Computed values

With DFT-PBEsol, we obtain for the LaAg₄Ga₂(1 3 1) surface (Cmmm) a WF of 4.0 eV.
Calculations on the Sc₄FeAl₃(1 0 3) surface (P4/mmm) with DFT-r2SCAN yield a γ_surf of 1.6 J m⁻².
Calculations on gallium germanium telluride (GaGeTe) (R3̄m) with r2SCAN+rVV10 yield a rigidity modulus of 23 GPa and a Young's modulus (Y) of 56 GPa.
With Boltzmann equation in r2SCAN, we obtain for Li₃AuS₂ (Ibam) (temperature: 300) a r²SCAN-calculated mean κph at 300 K of 3.2 W/m-K, a smallest principal value of the lattice thermal conductivity tensor at 300 K from the Boltzmann transport equation with r²SCAN of 2.78 W/m-K, a ratio of maximum to minimum directional lattice thermal conductivity at 300 K from the Boltzmann transport equation with the r2SCAN functional of 1.35, a r2SCAN Boltzmann-equation mean phonon linewidth relative to frequency at 300 K of 3.69 % and an off-diagonal fraction κOD/κL at 300 K (BTE, r2SCAN) of 8.04 %.